Computed values

## monoclinic PtSe4 (P21/c)
DFT-HSE06 results
theoretical band gap: 0.00 eV

## monoclinic Ca2Mg3Si4 (C2/m)
DFT-r2SCAN results
mean Bader charge (Ca): 1.39 e
mean Bader charge (Mg): 1.52 e
mean Bader charge (Si): -1.83 e

## triclinic CsAg2NbBr8 (P-1)
r2SCAN+rVV10 results
mean electron mass: 1.20 m_e

## Sc5BiSb4 (Immm)
r2SCAN+rVV10 results
absorption of a small sphere in water (400 to 700 nm): 12 μm²/μm³
absorption of a small sphere in water (700 to 1350 nm): 4.3 μm²/μm³

## Sr3CaBr6Cl2 (C2/m)
r2SCAN+rVV10 results
electrons per atom (filled shells, Br 4p): 5.8
band centre from the valence band top (filled shells, Br 4p): -1.09 eV
electrons per atom (filled shells, Cl 3p): 5.8
band centre from the valence band top (filled shells, Cl 3p): -1.65 eV

## monoclinic K2UNpS6 (P21/c)
r2SCAN+rVV10 results
net moment: 0.30 μB/atom

## tetragonal La2Rh3PtSi4 (P-4m2)
DFT-r2SCAN results
mean Bader charge (La): 1.58 e
mean Bader charge (Rh): -1.15 e
mean Bader charge (Pt): -1.30 e
mean Bader charge (Si): 0.39 e

## C15H13Br2MnN3 (P-1)
r2SCAN+rVV10 results
elastic constant (C44): 6.7 GPa
elastic constant (C55): 4.0 GPa
elastic constant (C66): 6.7 GPa
elastic constant (C14): -0.3 GPa
elastic constant (C15): 2.5 GPa
elastic constant (C16): 3.0 GPa